DFT results

Q: What does rev-vdW-DF2 give for *CoH(PF₃)₄ + *H → *Co(PF₃)₄ + *H₂ on the mixed Co/Si-terminated CoSi₂(110) surface?
A: The TS Co···H distance (bond cleavage) is 2.30 angstrom, the forming H–H bond length in the transition state is 0.91 angstrom, the imaginary frequency of the transition state (magnitude, rigid slab) is 186 cm⁻¹, the q_Bader(ads) at the TS is -0.57 e and the ZPVE correction to the forward barrier height is -0.09 eV.